At the MS1 level, SrS2O (space group Aea2) shows a calculated energy gap of 1.93 eV.
At the LDA level, the (010) surface of barium strontium tin antimonide (Ba2SrSn2Sb4) (space group C2/m) (10.7 Å film) (remark: doubtful: the gap is so narrow that the bands may be crossed or inverted) shows a calculated direct band gap of 0.188 eV.
According to PBEsol+D3(BJ), Bi substituting for Al in beta1-Cu3Al (space group Fm-3m) (25% Bi) (remark: doubtful) has a near-Fermi-level density of states (DOS, window half-width ≈ 0.4 eV) of 0.298 states/eV per atom.
According to WC, Pd8ZnIn2 (space group C2/m) (remark: doubtful: it includes the strain energy of another functional's geometry) has a formation energy from the elements of -0.40 eV/atom.
According to r²SCAN+D3(BJ), L12 TaRh3 has a formation energy from the elements of -0.66 eV/atom.
According to PBEsol, barium aluminum silicide (BaAl2Si2) (space group I4/mmm) has a near-Fermi-level density of states (DOS, window half-width ≈ 0.2 eV) of 0.246 states/eV per atom.
At the optB88-vdW level, a sheet of PtSSe (space group P-3m1) (3 layers) shows a cleaving energy of 0.50 J/m^2.
According to r2SCAN, the (110) surface of MgRh3In2 intermetallic (space group P4/mmm) (9.0 Å film) has a near-Fermi-level density of states (DOS, window half-width ≈ 0.2 eV) of 0.558 states/eV per atom.
At the HSE06 level, an As1 Br6 Cd1 Tl1(11-20) slab (space group P312) (3.5 Å film) shows an electron affinity χ of 4.00 eV.
At the r2SCAN level, RuRh5Pd2 intermetallic (space group I4/mmm) shows a near-Fermi-level density of states (DOS, window half-width ≈ 0.4 eV) of 1.259 states/eV per atom.
According to PBEsol, the (110) surface of TaCoNiAl (space group F-43m) (8.3 Å film) has a workfunction of 4.53 eV.
At the PBEsol level, scandium silver rhodium germanide (Sc3Ag2RhGe3) (space group Amm2) shows a Debye temperature from elastic wave velocities of 364.4 K.
According to MACE-MPA-0 (machine-learned potential), Cd substituting for Ca (next to 3 Ca, 1 Mg and 12 Pd) in Ca3MgPd8 (space group R3m) (1 in 12) has an energy of substitution of 1.33 eV.
At the r2SCAN level, a neutral Hf vacancy in a sheet of Hf2TiSe2Te4 (27-atom cell, from the pure elements) shows a formation energy of 5.44 eV.
At the HSE06 level, a 2D slab of rhodium manganese telluride (RhMn3Te8) (space group R-3m) (1 layer) (remark: doubtful: it includes the strain energy of another functional's geometry) shows a formation energy from the elements of -0.34 eV/atom.
At the r²SCAN+D3(BJ) level, As1 Te1 (space group C2/m) shows a cell length a of 6.944 Å, a b of 4.006 Å, a lattice constant c of 22.95 Å, a crystal density of 6.323 g/cm^3, a mean nearest-neighbour (NN) spacing of 2.802 Å and a mean interatomic distance between arsenic and its 3 nearest neighbouring atoms of 2.748 Å.
At the PBEsol level, CsLiTlBi intermetallic (space group R3m) shows a lowest zone-center optical phonon frequency (negative if imaginary) of 46.73 cm⁻¹.
According to HSE06, the (10-11) surface of SrCa8Bi6 intermetallic (space group R-3) (14.8 Å film) (remark: doubtful: it includes the strain energy of another functional's geometry) has a surface energy per unit area of 0.60 J/m^2.
At the EAM (force field) level, the (110) surface of Pt4AuCu (space group P4/mmm) (7.8 Å film) shows a surface energy per unit area of 2.03 J/m^2.
According to r2SCAN, an anticotunnite dimagnesium silicide(001) slab (4.0 Å film) (remark: doubtful: the gap is so narrow that the bands may be crossed or inverted) has a calculated direct band gap of 0.078 eV. Measurements on bulk Mg2Si (fluorite, Fm-3m) find a smallest direct gap of 2.1 eV (Γ15 to Γ1 transition, from optical spectra).
According to PBEsol, Ca5PdAu4 intermetallic (space group P4/mmm) has a shear modulus (VRH average) of 24.80 GPa, a Young's modulus E in the Hill approximation of 65.25 GPa, a C11 of 83.88 GPa, a C12 of 45.28 GPa, a C13 of 46.32 GPa and a C33 of 86.99 GPa.
At the PBEsol level, Co3Ni (space group R-3m) shows a C12 of 162.3 GPa, a C13 of 125.6 GPa, a C33 of 462.5 GPa, a C44 of 104.1 GPa, a max. atomic spin moment ms of 1.645 μ_B and a Poisson's ratio (Voigt–Reuss–Hill average) of 0.284.
According to r2SCAN, Ta5Ru6Cu intermetallic (space group Immm) has a cell length a of 4.411 Å, a b of 6.258 Å, a lattice constant c of 13.21 Å, a crystal density of 14.34 g/cm^3, a mean nearest-neighbour (NN) spacing of 2.671 Å and a shortest interatomic distance of 2.626 Å.
According to PBEsol, CaRhGa3 intermetallic (space group I4mm) has a lowest zone-center optical phonon frequency (negative if imaginary) of 83.50 cm⁻¹.